[DD-PBE0 on HSE06 geometries] monoclinic HfO2 (P21/c), Ti on Hf's site next to Zr on Hf's site, charge +1, spin 1/2, about C1 symmetry: net unpaired spin on all hafnium atoms combined = -0.02 electrons, net unpaired spin on all oxygen atoms combined = 1.06 electrons, net unpaired spin on all titanium atoms combined = -0.04 electrons, net unpaired spin on all zirconium atoms combined = -0.01 electrons